PBEsol ΔSCF on r2SCAN+rVV10 geometries gives a surface Hf atom (bonded to 6 O, and to Cl of the adsorbate; 0.9 Å below the adsorbate-free surface's top heavy atom; one of 2 alike) beside intact adsorbed SiCl4 on clean (-111)-oriented monoclinic HfO2 surface (0.76 nm⁻² coverage) (remark: its lab check passed, but had no case like this; at best metastable, as a reacted form is lower; less sure for a transition metal in a compound) a ΔBE(Hf 4f7/2) vs. the substrate peak of 0.12 eV.